Simulation summary

Task: estimate the HSE06 result for orthorhombic SrCaCl4 in Cmmm.
Answer: theoretical band gap E_g 6.69 eV

Task: estimate the HSE06 result for a (101)-oriented tetragonal Nb4Mo surface in I4/m (8.8 Å thin film).
Answer: theoretical band gap E_g 0.00 eV

Q: What does HSE12 give for trigonal MnHfSb2 in P-3m1?
A: The theoretical band gap E_g is 0.00 eV.

Q: What does LDA give for a (11-20)-oriented hexagonal PtAu3 surface in P-6m2 (8.4 Å thin film)?
A: The theoretical band gap E_g is 0.00 eV.

Task: estimate the LDA result for a (10-10)-oriented hexagonal TiCoGe surface in P63mc (3.4 Å thin film).
Answer: theoretical band gap E_g 0.00 eV

Task: estimate the PBEsol result for the (0001) surface of Hf2CuZn6 in P-3m1 (11.1 Å film).
Answer: theoretical band gap E_g 0.00 eV

Q: What does HSE12s give for a (110) slab of IrRh4 (parent-cubic {210} orientation, with a thickness of about 8 Å)?
A: The theoretical band gap E_g is 0.00 eV.

Q: What does HISS give for a (010)-oriented monoclinic Rb2CaZn2Se4 surface in C2/m (6.2 Å thin film)?
A: The theoretical band gap E_g is 1.60 eV.

Q: What does HSE06 give for a (100) slab of WB (thickness of about 10 Å, with substitution of the outermost W by Fe)?
A: The theoretical band gap E_g is 0.00 eV.

Q: What does HSE06 give for a (010)-oriented orthorhombic Cd2HgS2Te surface in Imm2 (12.9 Å thin film)?
A: The theoretical band gap E_g is 1.33 eV.

Q: What does HSE03 give for trigonal KNaGe2As2 in P3m1?
A: The theoretical band gap E_g is 0.82 eV.

Q: What does PBEsol give for the (100) surface of V3Mo8 in C2/m (9.4 Å film)?
A: The theoretical band gap E_g is 0.00 eV.

Q: What does HSE06 give for a (100)-oriented tetragonal BaCa2Au2 surface in I4/mmm (7.2 Å thin film)?
A: The theoretical band gap E_g is 0.00 eV.

Task: estimate the r²SCAN+SOC result for a (100)-oriented tetragonal ZrCu2Si2 surface in I4/mmm (11.2 Å thin film).
Answer: theoretical band gap E_g 0.00 eV

Q: What does PBEsol give for a (11-20)-oriented trigonal PbCdSnS3 surface in P3m1 (6.0 Å thin film)?
A: The theoretical band gap E_g is 0.42 eV.

Q: What does PBEsol give for the (100) surface of CaAu2Si2 in I4/mmm (8.6 Å film)?
A: The theoretical band gap E_g is 0.00 eV.

Task: estimate the HSE06 result for tetragonal Nb2VSi2 in P4/mbm.
Answer: theoretical band gap E_g 0.00 eV

Q: What does PBEsol+DMFT give for a (11-20)-oriented hexagonal CsCoF3 surface in P63/mmc (6.2 Å thin film)?
A: The theoretical band gap E_g is 5.05 eV.

Task: estimate the HSE06 result for a (100)-oriented orthorhombic TiV2WN2 surface in Imm2 (3.9 Å thin film).
Answer: theoretical band gap E_g 0.00 eV

Task: estimate the HSE12s result for a (100)-oriented tetragonal Mg4PtCu surface in I422 (12.8 Å thin film).
Answer: theoretical band gap E_g 0.00 eV

Task: estimate the r2SCAN result for a (10-10)-oriented hexagonal VAu3 surface in P63/mmc (9.9 Å thin film) (remark: not the ground state).
Answer: theoretical band gap E_g 0.00 eV

Task: estimate the r2SCAN result for a (10-11)-oriented rhombohedral Y2Ga3Al3 surface in R-3m (10.4 Å thin film).
Answer: theoretical band gap E_g 0.00 eV

Task: estimate the HSE06 result for tetragonal La3Zn2 in I4/mmm.
Answer: theoretical band gap E_g 0.00 eV

Q: What does optB88-vdW give for ZrO2 in C2/m?
A: The theoretical band gap E_g is 4.37 eV.
Experimentally, ZrO2 (phase not stated) has a band gap of 5.83 eV.